Computed values

c-In2O3, C_O-Ti_In | PBE0 (remark: C_O–Ti_In(+7) has rearranged away from the named sites; the host may rearrange around C_O–Ti_In(+7); C_O–Ti_In(+7) may not be converged; C_O(+6) may not be converged) | association energy for C_O^•••••• + Ti_In^• → (C_O–Ti_In)^••••••• (energy released on pairing): -1.03 eV
zinc blende GaP, Te_P-Te_P | DFT-r2SCAN | association energy for Te_P^• + Te_P^• → (Te_P–Te_P)^•• (energy released on pairing): -0.34 eV
monoclinic HfO2, La_Hf-Sr_Hf | DFT-HSE06 | association energy for E_F at midgap (energy released on pairing): -0.25 eV | association energy for E_F at the CBM (energy released on pairing): -0.25 eV
beta-Ga2O3, Al_Ga-Cl_O | DFT-HSE06 | association energy for Al_Ga^× + Cl_O^• → (Al_Ga–Cl_O)^• (energy released on pairing): -0.05 eV
alpha-Al2O3 [R-3c, #167], C_Al-Y_Al | DFT-HSE06 (remark: C_Al–Y_Al(-5) can rearrange into a lower defect; C_Al–Y_Al(-5) has rearranged away from the named sites; the host may rearrange around C_Al–Y_Al(-5); C_Al–Y_Al(-5) may not be converged; the host may rearrange around C_Al(-3)) | association energy for E_F at the CBM (energy released on pairing): 3.92 eV
4H-SiC, H_i-H_i | DFT-HSE06 | association energy for E_F at the VBM (energy released on pairing): -0.24 eV | association energy for E_F at midgap (energy released on pairing): 1.36 eV | association energy for E_F at the CBM (energy released on pairing): -0.32 eV | association energy for neutral pair from neutral constituents (energy released on pairing): 2.90 eV
monoclinic ZrO2, C_O-F_i | DFT-r2SCAN (remark: C_O–F_i(+3) can rearrange into a lower defect; C_O–F_i can rearrange into a lower defect; the host may rearrange around C_O(+4); F_i can rearrange into a lower defect) | association energy for C_O^•••• + F_i′ → (C_O–F_i)^••• (energy released on pairing): 2.24 eV
HfZrO4 [Pc, #7], Ga_Hf-Ta_Hf, atomically ordered alloy | DFT-r2SCAN (remark: some electrons of Ga_Hf–Ta_Hf(-5) may be the host's own; Ga_Hf–Ta_Hf(-5) may not be converged; the host may rearrange around Ga_Hf–Ta_Hf(-5); some electrons of Ta_Hf(-3) may be the host's own) | association energy for Ga_Hf′′ + Ta_Hf′′′ → (Ga_Hf–Ta_Hf)′′′′′ (energy released on pairing): -0.26 eV